* Rb2CaC2O6 (space group R-3m, #166): r2SCAN shear modulus of elasticity 22 GPa, elastic modulus 56 GPa
* Cr2ThGe2C (space group P4/mmm, #123): r2SCAN shear modulus of elasticity 93 GPa, elastic modulus 226 GPa
* UCo2Ge2 (uranium cobalt germanide) (space group C2/m, #12): r2SCAN shear modulus of elasticity 56 GPa, elastic modulus 148 GPa
* ordered Hf0.25Ti0.75N (space group Cmmm, #65): r2SCAN shear modulus of elasticity 189 GPa, elastic modulus 464 GPa
* intermetallic RuCuZn2 (space group Fm-3m, #225): r2SCAN shear modulus of elasticity 62 GPa, elastic modulus 167 GPa
* Mg2Al2Te2S3 (space group P-3m1): r2SCAN shear modulus of elasticity 16 GPa, elastic modulus 40 GPa
* intermetallic SrCu2Ga3 (space group P6/mmm, #191): r2SCAN shear modulus of elasticity 50 GPa, elastic modulus 124 GPa
* LiSc3Te4 (lithium scandium telluride) (space group I4/mmm, #139): r²SCAN+rVV10 shear modulus of elasticity 37 GPa, elastic modulus 92 GPa